{"compound": "amorphous InGaZnO4", "system": "O atom (bonded to 1 Ga and 2 Zn; to 2 Ga and 2 Zn without the defect; 1.68 Å from the defect) at interstitial H (charge -1; as a hydroxyl; nearest metals Ga at 2.2 Å, Zn at 2.3 Å, Ga at 2.7 Å, Ga at 2.7 Å and In at 3.0 Å)", "method": "DFT-r2SCAN", "remark": "not checked against measurements; a learned potential made the glass; metals trap two of the electrons, and in HSE06 such forms are almost never as stable as charge +1; without the cell's charged background, about 0.2 eV higher per unit of positive charge; with the core hole its sign may differ", "initial-state ΔBE(O 1s) vs. the O mean in the defect-free film [eV]": -0.17, "change in the atom's initial-state O 1s binding energy on introducing the defect [eV]": -0.34}